Calculated properties

Compound & Symmetry & System & Theory & Remark & Result \\
\hline
3C-SiC & F-43m & Cu on Si's site, net spin 2 μB at charge -1 and 1 μB at charge -2 & HSE06 hybrid DFT & the spin is unsure; such values missed their lab check & luminescence band width at 0 K for capture of a hole by the defect with charge -2 0.31 eV \\
a-In-Ga-O (cation ratio In:Ga = 1:1) & - & In atom (bonded to 5 O; 3.84 Å from the defect) (the lower in coupling of 2 such) at an O vacancy holding one H (charge +1; as H on metal; the missing O was bonded to 1 In and 2 Ga; nearest metals Ga at 1.6 Å, In at 2.1 Å, Ga at 2.1 Å, In at 3.5 Å and Ga at 3.7 Å) & LAK on r2SCAN geometries & such values missed their lab check, which had only other elements; a learned potential made the glass & QCC C_Q for In-115 137 MHz \\
amorphous indium gallium zinc oxide with an atomic ratio of In:Ga:Zn = 4:1:1 & - & In atom (bonded to 5 O; 2.87 Å from the defect) at an O vacancy holding two H (charge +2; as one H on metal and a hydroxyl; the missing O was bonded to 4 In; nearest metals In at 2.1 Å, In at 2.3 Å, In at 2.5 Å, In at 2.6 Å and Ga at 3.3 Å) & HSE06 on r2SCAN geometries & such values missed their lab check, which had only other elements; a learned potential made the glass & QCC C_Q for In-115 -271 MHz \\
amorphous Ga-Zn oxide (Ga:Zn = 5:1) & - & O atom (bonded to 2 Ga and 2 Zn; 3.74 Å from the defect) at interstitial H (charge -1; as H on metal; nearest metals Zn at 1.7 Å, Ga at 1.7 Å, Zn at 2.8 Å, Ga at 3.1 Å and Ga at 3.1 Å) & LAK on r2SCAN geometries & such values missed their lab check; a learned potential made the glass; usually not the lowest form at this charge & ¹⁷O QCC (C_Q) -2.92 MHz \\
Ru & P6$_3$/mmc, #194 & ordered alloy formed by replacing 1 out of every 16 Ru atoms with Ca, neutral Ru$_{15}$Ca supercell, space group P$\bar{6}$m2, uniaxial tension along [0001], all other stress components relaxed & r2SCAN meta-GGA & run without spin, though a magnetic state lies lower at the highest stress & length of the most stretched Ru–Ru bond at 12.5% tensile strain 3.093 Å; length of the most stretched Ru–Ru bond at 15% tensile strain 3.178 Å; length of the most stretched Ru–Ru bond at 17.5% tensile strain 3.258 Å; length of the most stretched Ru–Ru bond at 20% tensile strain 3.338 Å \\
ferroelectric o-phase (Pca21) ZrO$_2$ (001) layer between two grounded W (110) contacts & - & 8 cation planes thick, bcc W strained to fit the film, abrupt single-domain model, polarization counted from cubic fluorite, with 1/2 O removed and 1/2 F added for each outermost cation at its top interface & RPBE on r2SCAN+rVV10 geometries & not checked against measurements; such voltages were far off in lab checks, mostly with the wrong sign & built-in voltage (Φ$_{Bn}$,top − Φ$_{Bn}$,bottom)/q at D = 0 -0.24 V \\
wurtzite AlN & - & (Ga$_{\mathrm{Al}}$ + Zn$_{\mathrm{Al}}$) complex, charge +1, spin 1, about Cs symmetry, nucleus: Al with 4 N at 1.87 to 1.91 Å, 1.91 Å from the atom with the most spin & PBEsol on HSE06 geometries & the isotropic part lacks core polarization & a$_{iso}$(²⁷Al) -6.67 MHz; axial part b of the aluminum-27 hyperfine interaction (A∥ = A$_{iso}$ + 2b) 0.59 MHz \\
TiAl$_3$ & I4/mmm, #139 & He at a vacancy trap on the Ti sublattice, helium with 12 Al in its first coordination shell & r2SCAN meta-GGA & - & net Bader charge of helium -0.12 e; Bader atomic volume of helium 6.2 Å3 \\
cubic GaP & - & Hf$_{\mathrm{Ga}}$ defect, lowest-energy structure taken separately for each charge & r2SCAN meta-GGA & not checked against measurements & ΔV$_{rel}$ (q = +1, E$_F$ = E$_V$) 13.0 Å3; relaxation volume in charge state +1 with the Fermi level at the conduction band minimum 10.0 Å3; strain derivative of the defect formation energy, dE_f/dε, for biaxial tension in the (001) plane, q = +1, E$_F$ at the VBM -82 meV/%; ∂E$_{form}$/∂ε for [110] uniaxial loading with free lateral relaxation, tensile strain positive, charge +1, Fermi energy at the VBM -40 meV/% \\
amorphous In$_2$O$_3$ (a-In$_2$O$_3$) & - & O atom (bonded to 4 In; 3.14 Å from the defect) at an O vacancy with one H 2.5 Å away (charge -1; as H on metal; the missing O was bonded to 3 In; the metals nearest to the vacant site are In at 1.7 Å, In at 2.0 Å, In at 2.5 Å, In at 3.3 Å and In at 4.0 Å) & r2SCAN meta-GGA & not checked against measurements; a learned potential made the glass; it may ionize in a larger cell; metals trap two of the electrons, and in HSE06 such forms are almost never as stable as charge +1; without the cell's charged background, about 0.2 eV higher per unit of positive charge; with the core hole its sign may differ & initial-state O 1s core-level binding energy shift relative to the O average in the defect-free film 0.00 eV; O 1s binding energy shift without final-state effects, relative to the same atom in the absence of the defect -0.11 eV \\
amorphous In-Ga oxide (In:Ga = 2:1) & - & O atom (bonded to 2 In and 1 Ga; 2.71 Å from the defect) at an O vacancy holding one H (charge -1; as H on metal; the missing O was bonded to 4 In; nearest metals In at 2.1 Å, In at 2.2 Å, In at 2.3 Å, In at 2.4 Å and Ga at 2.7 Å) & LAK on r2SCAN geometries & such values missed their lab check; a learned potential made the glass; it may ionize in a larger cell; metals trap two of the electrons, and in HSE06 such forms are almost never as stable as charge +1 & ¹⁷O QCC (C_Q) 5.37 MHz \\
a 5-atom Nb cluster on monolayer WS2 & - & lowest heaped or upright form & r2SCAN+rVV10 & - & shortest Nb-Nb distance in the cluster 2.31 Å; closest contact with a surface S atom 2.34 Å; total Bader charge of the cluster 2.12 e; net spin magnetisation of the cluster by Hirshfeld partitioning 0.9 μB; E$_{adh}$, frozen free-cluster reference (positive = bound) 5.04 eV \\
γ-InSe (R3m) with P on 6.25% of the Se sites (1.1×10²¹ cm⁻³) & - & bulk layered crystal, periodic array of neutral dopants, site beside 3 In (in its layer's lower half, along z), at the undoped r2SCAN+rVV10 lattice, site symmetry 3m, no spin-orbit coupling & LAK on r2SCAN+rVV10 geometries & the same calculation in HSE06 missed its lab check; another form is close in energy, and other methods may prefer it & Burstein–Moss shift ΔE$_{BM}$ (undoped host, rigid bands, same hole concentration) 0.878 eV; optical effective mass of the undoped host at the same hole concentration in the rigid-band approximation 0.677 m₀; unscreened plasmon energy of the undoped host at matched hole density in the rigid-band approximation (RBA) 1.47 eV \\
silicon nitride wet-etch step in which water, aided by H$_3$PO$_4$, cleaves the Si-N bond of the model cluster SiF$_3$-NHSi(NH$_2$)$_3$ in aqueous solution & - & plus 3 explicit H2O, etchant conc. 1 M, proceeding associatively & PBE0-D3(BJ)/SMD//B3LYP-D4 & this method missed its lab check; the change with temperature is unreliable; ωB97M-V's Si-N barriers are far below those from measured etch rates & decadic logarithm of the Eyring–Polanyi rate per bond in s⁻¹ at 80 °C with etchant at 1 mol dm⁻³ 9.8; decadic logarithm of the Eyring–Polanyi rate per bond in s⁻¹ at 160 °C with etchant at 1 mol dm⁻³ 9.4 \\
bulk ZnSe (F-43m) in which 1.56% of the selenium sites are occupied by iodine (impurity density 3.4×10²⁰ cm⁻³) & - & neutral dopants in a periodic supercell, undoped r2SCAN lattice parameters, without SOC & LAK on r2SCAN geometries & not checked against measurements & change in VBM energy due to doping, with the host atom cores as reference -0.020 eV; valence-band-edge spectral weight after doping 98 %; projection of the VBM state onto I 0.5 %; E$_C$(doped) − E$_C$(undoped) with the host cores aligned -0.013 eV; conduction-band-edge spectral weight after doping 99 %; percentage contribution of iodine to the conduction band minimum (CBM) 0.5 % \\
single Si atom on free-standing 1H-WSe$_2$ (monolayer), two Se vacancies, one per face, at the shortest possible distance & - & - & RPBE-D3(0) on r2SCAN+rVV10 geometries & r2SCAN+rVV10 missed the one such barrier measured; bonds of the sheet break open; partly strain, at r2SCAN+rVV10's lattice constant & E(TS) − E(sheet) − E(free atom) for passage through the sheet -2.10 eV; energy relative to an adatom on the pristine sheet, at the transition state for passing through -0.79 eV \\
near-interface Ge DB (three Ge back bonds) with extra F in GeO$_2$/Ge(001) & - & located in Ge, interface 2 at a distance of 1.5 Å & HISS & one site in one model; the site was built around H, so may be tight; a lower structure may be missing; not checked against measurements & defect passivation energy with chemical potentials set by F$_2$ molecules (Fermi energy at Ge midgap, negative if exothermic) -3.83 eV; ΔE$_{rxn}$ for passivation (HF in, 1/2 H$_2$ out, E$_F$ at Ge midgap, neg. = exothermic) -0.78 eV \\
ordered Hf$_{0.5}$Zr$_{0.5}$O$_2$ & Pc, #7 & (F$_{\mathrm{O}}$ + Ta$_{\mathrm{Hf}}$) complex, polar orthorhombic phase, Hf and Zr in alternate (001) planes, charge -1, spin 1/2, on the O site with 2 Hf and 2 Zr at a mean 2.19 Å, about C1 symmetry, nucleus: Zr with 6 O at 1.99 to 2.29 Å and 1 F at 2.33 Å, 3.88 Å from the atom with the most spin & DD-PBE0 on HSE06 geometries & not checked against measurements; this charge is never the stable one & ⁹¹Zr nuclear quadrupole coupling constant (NQCC) 26.0 MHz \\
W$_2$C & P$\bar{3}$1m, #162 & F at a vacancy trap on the C sublattice, energetically preferred site on the carbon sublattice, fluorine adjacent to 6 W and 1 C & r2SCAN meta-GGA & - & minimum F-W distance 2.24 Å; minimum F-C distance 2.78 Å; F offset from the closest perfect-lattice C position (a vacancy) 1.85 Å \\
rearranged form of bare β-Si3N4(0001) & - & one impact of a neutral 35 eV Ar atom, incident along the normal, aimed at a point 0.1 Å from the highest atom, which is N, on a line that passes 0.10 Å from N at the top and 1.47 Å from Si 0.6 Å below the top, slab at 0 K, at the moment of the greatest force on the projectile & PBEsol on r2SCAN geometries & not checked against measurements; one trajectory, not a mean & potential energy V (zero for the slab at rest with the projectile far away) 9.37 eV \\
interstitially incorporated O$_2$ molecule in amorphous indium-zinc oxide (In:Zn molar ratio of 1:3) & - & at a site beside a void where it rests at charge 0 as a triplet O2 molecule, with O bonded to Zn at 2.45 Å, In at 2.46 Å, and O bonded to Zn at 2.34 Å, Fermi level at the conduction band minimum, against O2 gas & HISS & a learned potential made the glass; not checked against measurements, and a related check on crystals missed; without dispersion; one site in one model & ΔE$_f$ (charge -1) 0.11 eV; ΔE$_f$ (charge -2) -0.56 eV \\
Hf$_{0.5}$Zr$_{0.5}$O$_2$ in the tetragonal P42/nmc phase with 12.5% scandium and 6.25% tungsten substitution on the cation sublattice & - & relaxed lattice parameters and positions (zero stress), one Hf$_{13}$Zr$_{13}$Sc$_4$W$_2$O$_{64}$ SQS, no configurational averaging & r2SCAN+rVV10 & this method missed its lab check; the tetragonal cell is distorted, and is tetragonal only on average & energy difference from the polar Pca2_1 phase, E − E(Pca2_1) 15.0 meV per formula unit \\
amorphous indium gallium zinc oxide with an atomic ratio of In:Ga:Zn = 3:2:1 & - & H atom (neighbours Ga at 1.51 Å (which has 3 O); nearest O at 2.65 and 2.67 Å; H at 2.10 Å) at an O vacancy holding two H (charge 0; as two H on metals; the missing O was bonded to 1 In and 2 Ga; nearest metals Ga at 2.1 Å, In at 2.1 Å, Ga at 2.4 Å, Ga at 3.2 Å and In at 3.7 Å) & HSE06 on r2SCAN geometries & such values missed their lab check, which had only other elements; a learned potential made the glass & quadrupolar coupling C_Q(²H) 0.086 MHz; asymmetry η$_Q$ of the quadrupole coupling tensor 0.04 \\
Ir(acac)3* → Ir(acac)2* + acac* on Zn-precovered Ir(111) (15.5 Zn/nm²) & - & 1.61 nm² cell, acac: acetylacetonate & harmonic transition-state theory on r2SCAN+rVV10//rev-vdW-DF2 & the same calculation in rev-vdW-DF2 missed its lab check on clean surfaces' barriers; may be too fast, as any rise to the separated fragments isn't counted & log10 of the forward rate coefficient in s⁻¹ at 200 °C -6.2; log10 of the forward rate coefficient in s⁻¹ at 300 °C -3.1; log10 of the forward rate coefficient in s⁻¹ at 400 °C -0.9; log10 of the reaction probability per gas-surface collision at 300 °C -16.3 \\
the gas-phase oxygen transfer Rh(acac)(cod) + N2O → RhO(acac)(cod) + N2 & - & acac: acetylacetonate, cod: 1,5-cyclooctadiene & ωB97M-V//ωB97X-D3(BJ) & - & Eckart tunnelling correction κ (triplet path, highest transition state, 100 °C) 1.2; Eckart tunnelling correction κ (triplet path, highest transition state, 200 °C) 1.1; Eckart tunnelling correction κ (triplet path, highest transition state, 300 °C) 1.1; Eckart tunnelling correction κ (triplet path, highest transition state, 400 °C) 1.1 \\
amorphous In-Ga oxide (In:Ga = 3:1) & - & In atom (neighbours O at 2.06, 2.13, 2.14 and 2.32 Å; H at 1.95 Å; nearest metal In at 3.33 Å; 1.95 Å from the defect) at interstitial H (charge -1; as H on metal; nearest metals In at 2.0 Å, In at 2.1 Å, In at 2.1 Å, In at 2.4 Å and In at 4.0 Å) & LAK ΔSCF on r2SCAN geometries & not checked against measurements; a learned potential made the glass; usually not the lowest form at this charge; without the cell's charged background, about 0.2 eV higher per unit of positive charge & In 3d core-level binding energy shift relative to the In average in the defect-free film 0.21 eV \\
GaN & P6$_3$mc, #186 & (10$\bar{1}$0) cleavage with Y replacing Ga atoms at the fracture plane, B4 structure, planar density of yttrium atoms 1.51/nm², equivalent to 1 in 4 primitive cells of the plane, zero net cell charge, atomic layers 1.84 Å apart at the cleavage plane, each half ending in Ga and N & r2SCAN meta-GGA & - & rigid-body separation energy E$_{sep}$ at a crack opening of 0.25 Å 0.467 J/m^2; rigid-body separation energy E$_{sep}$ at a crack opening of 0.45 Å 1.132 J/m^2; rigid-body separation energy E$_{sep}$ at a crack opening of 0.65 Å 1.816 J/m^2; rigid-body separation energy E$_{sep}$ at a crack opening of 0.9 Å 2.564 J/m^2; rigid-body separation energy E$_{sep}$ at a crack opening of 1.4 Å 3.567 J/m^2; rigid-body separation energy E$_{sep}$ at a crack opening of 2.2 Å 4.237 J/m^2 \\
O2 adsorbed on fluorinated wurtzite ZnO(0001), with 5.6 bridging F per nm² & - & coverage 0.92 per nm², intact & HSE06-D3//r2SCAN+rVV10 & not checked against measurements; the slab has an unscreened polarization field & binding energy to the surface (negative if bound) -0.13 eV \\
GaSb & F-43m & in shear on (111) along [11-2], other stresses relaxed & DFT (PBEsol) & - & τ$_{true}$ at shear strain γ = 1.4% 0.36 GPa; τ$_{true}$ at shear strain γ = 3.5% 0.85 GPa; τ$_{true}$ at shear strain γ = 7% 1.60 GPa; τ$_{true}$ at shear strain γ = 10.5% 2.21 GPa; τ$_{true}$ at shear strain γ = 14% 2.69 GPa; τ$_{true}$ at shear strain γ = 17.5% 3.01 GPa \\
reaction H2* + Cl* → HCl* + H* on Si-terminated Mo3Si(110) precovered with 8.9 Cl per nm² & - & simulation cell of 1.35 nm² in the surface plane & rev-vdW-DF2 & the layer rearranges into a higher form than its reference, and a lower one may exist; the barrier may be too low, as DFT didn't follow the whole path & length of the breaking H-H bond at the TS 1.76 Å; H-Cl bond length in the transition state (forming bond) 1.32 Å; ν‡ (magnitude of the imaginary frequency, fixed slab) 296 cm⁻¹; transition-state net Bader charge of the adsorbate -0.57 e; ΔZPE‡ (forward) 0.10 eV \\
decomposition of adsorbed Mo(NH$_3$)(PF$_3$)$_4$ to adsorbed Mo(PF$_3$)$_4$ and NH$_3$ over the Mo/N-terminated (001) surface of β-Mo$_2$N & - & - & optB88-vdW//rev-vdW-DF2 & this method puts whole depositions too far uphill; the program warned about an electronic state & energy of reaction with all species adsorbed separately -1.49 eV \\
non-crystalline HfSiO$_4$ & - & reaction Si-O + HBr → Si-Br + H-O of one molecule with one Si-O bond, attack on Si bonded to 4 O, cleaving one typical 1.6 Å bond to O that bridges 2 Si at 131° & r2SCAN on r2SCAN+rVV10 geometries & the same calculation in r2SCAN+rVV10 missed its lab check on reaction energies; a learned potential made the glass; the search is unsure in glasses with a metal; the molecule splits at another bond first; the attacked bond doesn't fully break & ΔE$_{rxn}$ (vs. free molecule + empty glass, negative = favourable) 1.96 eV \\